First-principles data

Na4Ac3NpS8 (R-3m)
functional: r2SCAN+rVV10
m_h* (ab plane): 2.9 m_e

C8H10CdClN5O2S2 (P21)
functional: r2SCAN+rVV10
b-axis hole effective mass: 3.4 m_e
m_h at 15° to [001]: 6.2 m_e
hole effective mass at 15 degrees from the direction perpendicular to the bc plane: 20 m_e

PbAgNa2Cl8 (P-1)
functional: r2SCAN+rVV10
m*_h (2° off [1−10]): 4.7 m_e
m*_h (11° off [11−1]): 38 m_e

C14H9N3O3 (P21)
functional: r2SCAN+rVV10
b-axis hole effective mass: 9.1 m_e
hole effective mass along the a axis: 20 m_e

CsSbO3 (R-3)
functional: r2SCAN+rVV10
m_h* (ab plane): 6.7 m_e
hole effective mass along [001]: 8.3 m_e

WCrBaO6 (C2)
functional: r2SCAN+U
hole effective mass at 15° from the a axis: 4.1 m_e
b-axis hole effective mass: 4.6 m_e
hole effective mass at 15° from the c* axis: 13 m_e

MnTlCl3 (Pnma)
functional: r2SCAN+U
hole effective mass along the a axis: 2.7 m_e
hole effective mass along [001]: 2.8 m_e
b-axis hole effective mass: 3.9 m_e

Bi2Ni4Zr3Sb2 (I-42m)
functional: r2SCAN meta-GGA
m_h* (ab plane): 1.1 m_e
hole effective mass along [001]: 1.2 m_e

C4H12F10N2Th2 (P21/c)
functional: r2SCAN+rVV10
hole effective mass at 2 degrees from the direction perpendicular to the bc plane: 2.5 m_e
b-axis hole effective mass: 9.1 m_e
m_h at 2° to [001]: 18 m_e

TiNaCsSe3 (Cmcm)
functional: r2SCAN+rVV10
hole effective mass along [001]: 0.46 m_e
b-axis hole effective mass: 1.1 m_e
hole effective mass along the a axis: 12 m_e

Ti4BaO6 (Pmm2)
functional: r2SCAN+U
hole effective mass along [001]: 0.89 m_e
b-axis hole effective mass: 1.7 m_e
hole effective mass along the a axis: 2.5 m_e

Be2CaAs2 (P-3m1)
functional: r2SCAN meta-GGA
m_h* (ab plane): 0.25 m_e
hole effective mass along [001]: 0.56 m_e